Calculated properties

B3LYP-D4/C-PCM with no outer waters predicts that aqueous [Ru(C6H4O2)3]³⁻ (octahedral, doublet, ligand bound by 6 phenolic O; ligand, in any protonation state: catecholate) has a shortest bond length from Ru to the ligand's phenolic O of 2.040 Å and a longest bond length from Ru to the ligand's phenolic O of 2.098 Å.
HSE06 on r2SCAN geometries predicts that an In atom (bonded to 6 O; 3.91 Å from the defect) at interstitial H (charge -1; as H on metal; nearest metals In at 1.7 Å, In at 3.0 Å, Ga at 3.1 Å, Ga at 3.3 Å and Ga at 3.6 Å) in amorphous phase of In-Ga-Zn-O with 2:3:1 cation stoichiometry (remark: such values missed their lab check, which had only other elements; a learned potential made the glass; usually not the lowest form at this charge) has a quadrupole coupling constant C_Q of ¹¹⁵In of -91 MHz.
ωB97M-V/C-PCM//B3LYP-D4 predicts that HF2⁻-induced splitting of SiF3-OSi(OH)3 (SiO2 model cluster) at its Si–O bond under aqueous conditions (with 2 extra explicit water molecules and 1 M etchant, via an associative route) (remark: this method missed its lab check; in ωB97M-V/SMD it lies below a neighboring minimum, so is no barrier from that side) has a Gibbs free energy change at 25 °C from the isolated reactants to the third transition state (transfer of hydrogen) of -31.2 kJ/mol.
harmonic transition-state theory on optB88-vdW//rev-vdW-DF2 predicts that the reaction Hacac* → acac* + H* on Al/Cu-terminated θ-CuAl2(101) (Hacac: acetylacetone (enol), acac: acetylacetonate) (remark: the same calculation in rev-vdW-DF2 missed its lab check on barriers) has a log10(k1/s⁻¹), forward step, T = 200 °C of 10.5, a log10(k1/s⁻¹), forward step, T = 300 °C of 11.1, a log10(k1/s⁻¹), forward step, T = 400 °C of 11.6, a log10 kb (s⁻¹ per site, unit coverages) at 300 °C of 1.0 and a log10 of the reactive uptake coefficient per gas-surface collision at T = 300 °C of 0.0.
DFT-PBEsol gives Cu in place of Al at the RuAl(110) / TaN(0001) (WC-type, Ta-terminated) coincidence interface (1.51 nm² of interface per solute atom, surface cell ratio 6:10, relative rotation 24.7°, residual TaN strain 1.6% / -0.5%) (remark: not checked against measurements; an idealized interface, with no sites tried inside the TaN) a lowest segregation energy, referenced to a substitutional site in bulk RuAl (negative values favour segregation) of -0.46 eV.
HSE06 (relaxed in HSE06) gives substitutional Cl at the O site in a-InGaZnO with In:Ga:Zn = 10:1:1 (3-fold O site, pre-defect bonds to In of 2.01/2.12/2.14 Å) (remark: a learned potential made the glass; not checked against measurements; one site in one model; one of its charges may have a lower form; includes a lasting rearrangement of the glass) an Ec − ε(+1/-1) of -0.92 eV.
PBEsol on HSE06 geometries gives In on Hf's site next to interstitial Li in monoclinic HfO2 (P21/c) (charge -1, spin 1/2, about C1 symmetry, nucleus: Hf with 7 O at 2.04 to 2.24 Å, 3.31 Å from the atom with the most spin) (remark: hardly checked against measurements for such a metal; this charge is never the stable one; the orbital term is left out, and may be large; the isotropic part lacks core polarization) a Hf-177 isotropic HFCC of 12.0 MHz and a ¹⁷⁷Hf anisotropic hyperfine parameter b (A∥ = a + 2b) of -1.07 MHz.
HSE06 on r2SCAN geometries predicts that an In atom (bonded to 5 O; 3.90 Å from the defect) at an O vacancy holding two H (charge 0; as two H on metals; the missing O was bonded to 2 In and 1 Zn; nearest metals Zn at 2.0 Å, In at 2.2 Å, In at 2.5 Å, Zn at 2.7 Å and In at 3.5 Å) in amorphous oxide of In and Zn in the atomic ratio 5:1 (remark: such values missed their lab check, which had only other elements; a learned potential made the glass; includes a lasting rearrangement of the glass) has a quadrupole coupling constant C_Q of ¹¹⁵In of 223 MHz.
LAK on r2SCAN geometries predicts that an O atom (bonded to 2 Ga and 1 Zn; 2.80 Å from the defect) at an O vacancy (charge 0; the missing O was bonded to 3 Ga; nearest metals Ga at 1.5 Å, Ga at 1.6 Å, Ga at 2.2 Å, Ga at 3.1 Å and Zn at 3.5 Å) in amorphous oxide of Ga and Zn in the atomic ratio 5:1 (remark: such values missed their lab check; a learned potential made the glass) has a ¹⁷O quadrupolar coupling constant C_Q of 4.99 MHz.
HSE06 on r2SCAN geometries predicts that an O atom (bonded to 2 In and 1 Ga; to 3 In and 1 Ga without the defect; 2.75 Å from the defect) at an O vacancy (charge +2; the missing O was bonded to 2 In, 1 Ga and 1 Zn; nearest metals Ga at 2.1 Å, Zn at 2.4 Å, In at 2.4 Å, In at 2.7 Å and Ga at 3.0 Å) in amorphous phase of In-Ga-Zn-O with 2:1:2 cation stoichiometry (remark: such values missed their lab check; a learned potential made the glass; includes a lasting rearrangement of the glass) has a ¹⁷O quadrupolar coupling constant C_Q of 3.39 MHz.
ωB97M-V/SMD//B3LYP-D4 gives the aqueous cleavage of the Si-N bond of Si(NH2)3-NH2 (a cluster model of silicon nitride) by HF (4 further explicit waters, etchant at 1 mol/L, associative path) (remark: this method missed its lab check; the change with temperature is unreliable; ωB97M-V's Si-N barriers are far below those from measured etch rates) a largest free energy barrier at 80 °C measured from the reactants or any preceding minimum of 22.3 kJ/mol and a log10(k_Eyring/s⁻¹) per bond at 80 °C with 1 mol/L etchant of 9.6.
r2SCAN+rVV10//rev-vdW-DF2 gives CH3C(C)C(CH)CH3 adsorbed on the Al/Ru-terminated RuAl(110) surface (remark: the same calculation in rev-vdW-DF2 missed its lab check; the slab's lower magnetic state isn't used) a formation energy relative to CH4(g) and H2(g) of 5.38 eV.
rev-vdW-DF2 predicts that the reaction Ni(acac)2* → Ni(acac)* + acac* on Al/Ni-terminated NiAl(110) precovered with 21.9 Ni per nm² (1.64 nm² cell, acac: acetylacetonate) (remark: this method missed its lab check on clean surfaces' barriers; only an estimate, as no saddle converged; it binds differently on the clean surface; the clean surface's value is doubtful) has a difference in gas-referenced transition-state energy between the covered and clean surfaces (covered − clean) of -0.74 eV.
hybrid DFT (HSE06) predicts that the (Hf_Al + C_Al) complex in sapphire (Al2O3) (charge +1, spin 1/2, about C3 symmetry, nucleus: Al with 6 O at 1.77 to 2.21 Å, 3.0 Å from the atom with the most spin, mean of 3 alike) (remark: this charge is never the stable one; the sign means little, as η is near 1) has a quadrupole coupling constant CQ(²⁷Al) of -7.17 MHz and an EFG asymmetry parameter η of 0.96.
DFT (r2SCAN) gives the (Y_Zr + N_O) complex in zircon (O4SiZr) (lowest-energy configuration for each charge state) (remark: the supercell may bias an open shell's anisotropy; not checked against measurements) a dE_f/dε for biaxial strain in the (001) plane, tension positive, q = 0 of -193 meV/%, a strain sensitivity of the defect formation energy under [100] uniaxial tensile stress, signed minimum over orientations (q = 0) of -121 meV/% and a dE_f/dε for uniaxial stress ∥ [100] (ε > 0 in tension, q = 0, max. over orientations) of -63 meV/%.
HISS predicts that the (V_Ga + Fe_Ga) complex in hexagonal GaN (spin magnetic moments of 6 and 5 μB in charge states -2 and -3, respectively, metastable in charge state -3) (remark: the spin is unsure; from an extrapolated curve; such barriers missed their lab check, and real ones can be far lower) has a classical thermal barrier for hole capture from the 1D configuration-coordinate model, starting charge state -3 of 1.58 eV.
HISS predicts that a •Al≡N3 center near the Si3N4 interface with polar Al0.25Ga0.75N surfaces (0.7 Å into the Al0.25Ga0.75N from interface 1, the metal face, (0001), of Al0.25Ga0.75N against Si3N4, total charge 0, reaction: Al-H → bare Al + H on a nearby anion) (remark: one path at one site in one model; not checked against measurements) has a forward activation energy of 2.60 eV, a reverse barrier of 0.14 eV and an energy of reaction (final minus initial state) of 2.46 eV.
LAK on r2SCAN geometries predicts that an O atom (bonded to 2 Ga and 1 Zn; 3.21 Å from the defect) at an O vacancy holding one H (charge +1; as H on metal; the missing O was bonded to 1 Ga and 2 Zn; nearest metals Zn at 1.6 Å, Zn at 1.9 Å, Ga at 2.8 Å, Ga at 3.2 Å and Ga at 3.4 Å) in amorphous oxide of Ga and Zn in the atomic ratio 1:1 (remark: such values missed their lab check; a learned potential made the glass; includes a lasting rearrangement of the glass) has a ¹⁷O quadrupolar coupling constant C_Q of 4.64 MHz.
DFT (r2SCAN) gives an O atom (bonded to 1 Ga and 2 Zn; 4.00 Å from the defect) at interstitial H (charge +1; as a hydroxyl; nearest metals Zn at 2.4 Å, Zn at 2.4 Å, Zn at 2.5 Å, Ga at 2.6 Å and Zn at 2.6 Å) in amorphous In-Ga-Zn oxide (In:Ga:Zn = 1:3:6) (remark: not checked against measurements; a learned potential made the glass; without the cell's charged background, about 0.2 eV higher per unit of positive charge; with the core hole its sign may differ) an initial-state ΔBE(O 1s) vs. the O mean in the defect-free film of -0.38 eV and an initial-state O 1s core-level binding energy shift relative to the same atom in the defect-free structure of -0.18 eV.
rev-vdW-DF2 gives the reaction MoF5(g) + 13 SiHCl3(g) → MoSi2(s) + 27/4 SiCl4(g) + 4 SiCl3F(g) + 1/4 SiF4(g) + 13/2 H2(g) (remark: this method missed its lab check, putting depositions too far uphill) an electronic energy change of the reaction, ΔE of -6.88 eV, a free energy change of the reaction at 200 °C, 1 bar of each gas of -7.87 eV, a free energy change of the reaction at 300 °C, 1 bar of each gas of -8.02 eV and a free energy change of the reaction at 400 °C, 1 bar of each gas of -8.19 eV.
LAK on r2SCAN geometries gives an O atom (bonded to 4 Zn; 3.92 Å from the defect) at interstitial H (charge -1; as a hydroxyl; nearest metals Zn at 2.5 Å, Zn at 2.5 Å, Zn at 3.3 Å, Zn at 3.4 Å and Zn at 3.6 Å) in amorphous oxide of Ga and Zn in the atomic ratio 1:5 (remark: such values missed their lab check; a learned potential made the glass; it may ionize in a larger cell; metals trap two of the electrons, and in HSE06 such forms are almost never as stable as charge +1) a ¹⁷O quadrupolar coupling constant C_Q of 1.69 MHz.
DFT (r2SCAN) gives a Zn atom (bonded to 4 O; 3.00 Å from the defect) at an O vacancy holding two H (charge 0; as two H on metals; the missing O was bonded to 3 In and 1 Zn; nearest metals In at 1.7 Å, Zn at 2.3 Å, In at 2.4 Å, In at 2.7 Å and In at 3.6 Å) in amorphous oxide of In and Zn in the atomic ratio 1:3 (remark: such values missed their lab check; a learned potential made the glass) an electric quadrupole interaction constant C_Q(⁶⁷Zn) of 21.0 MHz and an EFG asymmetry parameter η of 0.33.
HISS + one-dimensional multiphonon theory with HSE06 coupling predicts that C on Si's site next to a vacancy of N in β-Si3N4 (P63/m) (on the N site with 3 Si neighbours at a mean 1.74 Å, net spin 1 μB at charge 0 and 0 μB at charge -1, in a metastable form at charge 0) (remark: such values missed their lab check badly, and real capture can be far faster) has a direct multiphonon electron capture cross-section at 300 K, charge state 0 of 1.6e-18 cm².
r2SCAN-D4//ωB97X-D3(BJ) gives the gas-phase ion-pair formation e⁻ + MnEt(CO)4 → Mn(CO)4⁻ + C2H5⁺ + e⁻ (remark: not checked against measurements) a thermodynamic threshold energy at 0 K of 8.26 eV.
r2SCAN+rVV10 gives SiMe2(NMe2)2 adsorbed on θ-TaN(0001), with a full layer of NH in the places of the next N (molecular adsorption, coverage 1.12 nm⁻²) (remark: an idealized termination) a slab deformation energy of 0.03 eV, an E_def(adsorbate) of 0.07 eV, an E_int between the deformed adsorbate and surface of -0.74 eV and a nonlocal dispersion contribution to the adsorption energy of -0.57 eV.
B3LYP-D4/C-PCM gives the first transition state in the aqueous oxidation of the Si-Ge bond of Si(GeH3)(SiH3)(OH)-GeH3 (a cluster model of SiGe) by peracetic acid (3 further explicit waters, etchant at 1 mol/L, multistep oxidation; at this point: Si-O forms and 2 H transfers) a Si–Ge distance to the leaving group of 2.407 angstrom, an imaginary frequency magnitude of 78 cm⁻¹, a forming Si–O bond distance of 2.194 angstrom and an angle between the forming bond and the leaving-group bond of 80 degrees.
PBEsol ΔSCF on r2SCAN+rVV10 geometries gives a C atom (in C6H18N3Ti; bonded to 3 H and N; one of 6 alike) of the adsorbed product of the step O-H* + Ti(NMe2)4 → O-Ti(NMe2)3* + HNMe2 on (OH + H)/Si0.5Ge0.5(100) (Si–OH and Ge–H on each dimer, alternate sides of the row) (surface coverage 0.82 nm⁻²) (remark: not checked against measurements; one random arrangement of the alloy; the product may have lower forms) a shift of the C 1s binding energy relative to C bonded to 3 H and N in gaseous Ti(NMe2)4, mean over 8 alike atoms of -0.74 eV.
DFT-PBEsol predicts that the band of the C-C stretch of CH3 bonded to C (mixed with the N-C stretch of CH2 bonded to C and N; the lower in wavenumber of 2 such; one mode per cell) at the reacting site before the step (O)2Hf(NEtMe)2* + H2O → (O)2Hf(NEtMe)(OH)* + HNEtMe (earlier: Hf(NEtMe)4 binds at O-H and loses NEtMe as HNEtMe, then the grafted group loses NEtMe as HNEtMe to another O-H) on amorphous SiO2 with 4.1 OH per nm² (1.5 nm² cell) (remark: not checked against measurements; one small patch, and a learned potential made the glass) has an infrared intensity I⊥ (per cell, field perpendicular to the surface plane) of 0.8 km/mol.
rev-vdW-DF2 predicts that the reaction Ti(C6H6)2* → Ti(C6H6)* + C6H6* on Si-terminated C54-TiSi2(111) precovered with 5.5 I per nm² (simulation cell of 1.82 nm² in the surface plane) (remark: DFT didn't follow the whole path) has a titanium-carbon distance in the activated complex (bond being broken) of 2.42 angstrom, an imaginary frequency of the transition state (magnitude, rigid slab) of 115 cm⁻¹, a net QTAIM charge on the adsorbate in the transition state of 0.96 e and a zero-point energy correction to the forward activation energy of -0.03 eV.
DFT-PBEsol predicts that Pt migration by the interstitial mechanism in Si2N2O (Cmc21) (path: the lowest for long-range travel along one line, charge 0) (remark: a rival form or path lies close; not checked against measurements) has a lowest eigenvalue of the saddle-point elastic dipole tensor relative to the orientation-averaged ground state (positive for lattice expansion) of -0.9 eV, an intermediate principal value of the saddle-point elastic dipole tensor relative to the orientation-averaged ground state (positive = expansive) of 1.2 eV and a max. principal value of the migration dipole tensor, transition state minus orientational average of the ground state (> 0 for expansion) of 3.3 eV.
DFT (r2SCAN) gives FE o-phase HfO2 (Pca2_1) containing clusters of adjacent substitutional Y atoms (12.5% of cations) and compensating O vacancies (3.12% of O sites) (no applied stress, Hf28Y4O62 supercell, polarization reversed uniformly by way of the tetragonal phase) (remark: not checked against measurements) a polarization switching barrier of 37.1 meV per formula unit and an energy of the polarization-reversed state with respect to the starting state, for a fixed dopant arrangement of 16.5 meV per formula unit.
DFT (r2SCAN) gives Os_Ti in tetragonal O3SrTi (I4/mcm) (spin-polarized, total moment 1 μB at charge state -1 and 0 μB at charge state -2) (remark: depends on the cell's size; may include a distortion of the host itself; such values missed their lab check) a spectral width of the emission at T = 0 K (h⁺ capture, initial q = -2) of 0.41 eV.